{"formula": "MnPt₂Zn₈ (001) surface", "sg": "Immm, orthorhombic", "case": "t_film = 10.5 Å", "xc": "DFT-PBEsol", "remark": "not the ground state", "E_vac − EF [eV]": 4.47}
{"formula": "hcp Au (11-20) surface", "sg": "P6₃/mmc, hexagonal", "case": "t_film = 7.2 Å", "xc": "DFT-PBEsol", "remark": "doubtful: the k-mesh, or the interpolation on it, may be too coarse", "E_vac − EF [eV]": 5.09, "lab value": "Au (Fm-3m): work function 5.1 eV (photoelectric)"}